First-principles data

Within DFT-PBEsol, CaVS$_{3}$ (Cmc2$_{1}$, orthorhombic) is found to have a volume of 18.6 Å3/atom.
Mg$_{2}$In$_{2}$O$_{5}$ (P6$_{3}$/mmc, hexagonal) was studied in SCAN, where its E$_{f}$ equals -2.27 eV per atom.
Within PET-OMAD-S (machine-learned potential), LiGaSnSe$_{4}$ (Ama2, orthorhombic) is found to have a transverse elastic wave velocity in the polycrystal of 1.662 km/s and a θ$_{D}$ from elastic constants of 187.4 K.
C$_{18}$H$_{10}$S$_{4}$ (P$\bar{1}$, triclinic) (pressure: 2 GPa) was studied in SCC-DFTB+LJ (tight binding), where its CBM effective mass equals 1.44 m0.
Within DFT-PBEsol, Mg$_{2}$SnSiAs$_{4}$ (I$\bar{4}$, tetragonal) ((100) plane strained biaxially by -1%) is found to have a hole effective mass (harmonic mean over directions) of 0.244 m0, a median photon energy hν for optical transitions of 3.572 eV, an energy relative to the unstrained structure of 1.193 meV per atom and an average in-plane stress (tensile positive) of -0.744 GPa.
SnZn$_{7}$S$_{7}$Se (P3m1, trigonal) was studied in DFT-r2SCAN, where its hole effective mass (harmonic mean over directions) equals 0.582 m0 and its median photon energy hν for optical transitions equals 5.860 eV.
Within DFT-PBEsol, RuPtCoAl$_{3}$ (P4mm, tetragonal) is found to have a volume of 12.9 Å3/atom.
Within r2SCAN-L, Ga$_{2}$AlBP$_{3}$Sb (P3m1, trigonal) ((0001) biaxial strain, ε$_{∥}$ = +1.5%, ε$_{⊥}$ = 0) is found to have a density of states N(E) averaged over approximately E$_{F}$ ± 0.2 eV of 0.098 states/eV per atom.